When amorphous Si95H5 (mass density 2.381 g cm⁻³) is calculated with r2SCAN+rVV10 (remark: a learned potential made the glass), the harmonic c_V at 500 K is 0.842 J/g·K and the harmonic c_V at 600 K is 0.866 J/g·K.
We ran r2SCAN+rVV10 on amorphous Nb53Ta47 oxide (remark: a learned potential made the glass; the cells have voids) and found that its material density is 5.58 g/cc.
When amorphous 89.5TiO2–5.3Sc2O3–5.3ZrO2 (mol%) is calculated with r2SCAN+rVV10 (remark: a learned potential made the glass), the Born effective charge averaged over O atoms is -2.65 e, the Born effective charge averaged over Sc atoms is 4.19 e, the Born effective charge averaged over Ti atoms is 5.26 e and the Born effective charge averaged over Zr atoms is 5.64 e.
We ran r2SCAN+rVV10 on amorphous Si63Ti25B12 oxide (remark: a learned potential made the glass) and found that its harmonic c_V at 100 K is 0.270 J/g·K, its harmonic c_V at 150 K is 0.414 J/g·K, its harmonic c_V at 200 K is 0.536 J/g·K, its harmonic c_V at 250 K is 0.637 J/g·K, its harmonic c_V at 300 K is 0.722 J/g·K and its harmonic c_V at 400 K is 0.851 J/g·K.
We ran r²SCAN on amorphous Si0.54Y0.37Ti0.09O1.388N0.284 (remark: a learned potential made the glass) and found that its energy of formation (E_form) is -2.924 eV/atom.
We ran r2SCAN+rVV10 on amorphous Sb19As15Se66 (remark: a learned potential made the glass; this method failed its lab check; its conductivities tend to be low) and found that its Allen-Feldman thermal conductivity at 600 K is 0.158 W/m·K.
We ran r2SCAN+rVV10 on amorphous Sb39Se28S19Te14 (remark: a learned potential made the glass; this method failed its lab check; its conductivities tend to be low) and found that its Allen-Feldman thermal conductivity at 100 K is 0.155 W/m·K, its Allen-Feldman thermal conductivity at 150 K is 0.165 W/m·K, its Allen-Feldman thermal conductivity at 200 K is 0.169 W/m·K, its Allen-Feldman thermal conductivity at 250 K is 0.171 W/m·K, its Allen-Feldman thermal conductivity at 400 K is 0.173 W/m·K and its Allen-Feldman thermal conductivity at 500 K is 0.174 W/m·K.
When amorphous B42Si30C21H7 (mass density 2.500 g cm⁻³) is calculated with r2SCAN+rVV10 (remark: a learned potential made the glass), the pressure is -1.6 GPa.
When amorphous HfSiO4 is calculated with r2SCAN+rVV10 (remark: a learned potential made the glass; this method failed its lab check; its conductivities tend to be low), the Allen-Feldman thermal conductivity at 600 K is 0.703 W/m·K.
We ran r2SCAN+rVV10 on amorphous Si75C18N7 (mass density 2.169 g cm⁻³) (remark: a learned potential made the glass) and found that its elastic modulus (E) is 112.190 GPa, its mean nearest-neighbour bond distance is 2.162 Å, its formation energy relative to the pure elements is 0.204 eV/atom and its pressure is -4.785 GPa.
When amorphous 36.1Ga2O3–44.9ZnO–19WO3 (mol%) is calculated with r2SCAN+rVV10 (remark: a learned potential made the glass; this method failed its lab check; its conductivities tend to be low), the Allen-Feldman thermal conductivity at 100 K is 0.421 W/m·K, the Allen-Feldman thermal conductivity at 150 K is 0.544 W/m·K, the Allen-Feldman thermal conductivity at 200 K is 0.623 W/m·K, the Allen-Feldman thermal conductivity at 250 K is 0.677 W/m·K, the Allen-Feldman thermal conductivity at 400 K is 0.763 W/m·K and the Allen-Feldman thermal conductivity at 500 K is 0.790 W/m·K.
We ran r2SCAN+rVV10 on amorphous 41.7TiO2–39.3SiO2–19Nb2O5 (mol%) (remark: a learned potential made the glass; this method failed its lab check; its conductivities tend to be low) and found that its κ at 300 K in the Allen-Feldman model is 0.794 W/m·K and its thermal diffusivity (300 K) is 0.398 mm²/s.
When amorphous 43.1ZnO–31.8SnO2–22.6ZrO2–2.6In2O3 (mol%) is calculated with r2SCAN+rVV10 (remark: a learned potential made the glass), the material density is 6.10 g/cc.
When amorphous Hf0.5Zr0.34Al0.16O1.326N0.396 is calculated with r2SCAN+rVV10 (remark: a learned potential made the glass; this method failed its lab check; its conductivities tend to be low), the Allen-Feldman thermal conductivity at 600 K is 1.01 W/m·K.
When amorphous 33.6B2O3–22.7P2O5–43.8SiO2 (mol%) is calculated with r²SCAN (remark: a learned potential made the glass), the ε_s is 4.096.
We ran r2SCAN+rVV10 on amorphous 52La2O3–48Nb2O5 (mol%) (remark: a learned potential made the glass) and found that its Cahill–Pohl κ_min at 300 K is 0.77 W/m·K, its κ_min (Cahill-Pohl, high-T limit) is 0.84 W/m·K, its longitudinal acoustic velocity is 4.61 km s⁻¹ and its shear wave velocity is 2.30 km s⁻¹.
When amorphous 23.5In2O3–44.4SnO2–32.1ZnO (mol%) is calculated with r2SCAN+rVV10 (remark: a learned potential made the glass; this method failed its lab check; its conductivities tend to be low), the Allen-Feldman thermal conductivity at 100 K is 0.442 W/m·K, the Allen-Feldman thermal conductivity at 150 K is 0.582 W/m·K, the Allen-Feldman thermal conductivity at 200 K is 0.679 W/m·K, the Allen-Feldman thermal conductivity at 250 K is 0.745 W/m·K, the Allen-Feldman thermal conductivity at 400 K is 0.848 W/m·K and the Allen-Feldman thermal conductivity at 500 K is 0.878 W/m·K.
When amorphous 75.8SiO2–14.3TiO2–6B2O3–3.8Al2O3 (mol%) is calculated with r²SCAN (remark: a learned potential made the glass), the ε_s is 5.018.
When amorphous 83SnO2–17Ga2O3 (mol%) is calculated with r2SCAN+rVV10 (remark: a learned potential made the glass; this method failed its lab check; its conductivities tend to be low), the Allen-Feldman thermal conductivity at 600 K is 0.940 W/m·K.
When amorphous 42.9Ta2O5–45.7ZrO2–11.4SiO2 (mol%) is calculated with r2SCAN+rVV10 (remark: a learned potential made the glass), the harmonic c_V at 100 K is 0.143 J/g·K, the harmonic c_V at 150 K is 0.213 J/g·K, the harmonic c_V at 200 K is 0.268 J/g·K, the harmonic c_V at 250 K is 0.309 J/g·K, the harmonic c_V at 300 K is 0.341 J/g·K and the harmonic c_V at 400 K is 0.382 J/g·K.
When amorphous 66SiO2–34ZnO (mol%) is calculated with r2SCAN+rVV10 (remark: a learned potential made the glass), the Born effective charge averaged over O atoms is -1.67 e, the Born effective charge averaged over Si atoms is 3.17 e and the Born effective charge averaged over Zn atoms is 1.97 e.
When amorphous 51.5Al2O3–48.5SiO2 (mol%) is calculated with r2SCAN+rVV10 (remark: a learned potential made the glass; this method failed its lab check; its conductivities tend to be low), the Allen-Feldman thermal conductivity at 600 K is 1.47 W/m·K.
When amorphous 33.3Al2O3–53.3MgO–13.3SiO2 (mol%) is calculated with r2SCAN+rVV10 (remark: a learned potential made the glass), the electronic dielectric constant is 2.74 and the ε(0) is 8.40.
When amorphous Zr0.9Al0.1O1.079N0.581 is calculated with r²SCAN (remark: a learned potential made the glass), the ε_s is 28.577.